{"formula": "Ga4AlAs3Sb2", "sg": "R3m", "xc": "PET-OMat-S (machine-learned potential)", "bulk modulus B0 [GPa]": 52}